DFT-PBEsol run on wurtzite zinc sulphide, +0.75% biaxial strain in the (0001) plane finished: lowest optical phonon at the zone centre (negative if imaginary) = 68.66 cm⁻¹
DFT-PBEsol run on AlBN₂ (space group P3m1) finished: volume = 8.2 Å³ per atom
DFT-PBEsol run on intermetallic Cu₂RhPt (space group P4mm) (remark: without LO-TO splitting) finished: top optical phonon = 250 cm⁻¹
HSE06@PBE run on potassium yttrium sulfide KYS₂ (space group R3̄m), +0.75% biaxial strain in the (0001) plane finished: calculated smallest direct gap = 4.177 eV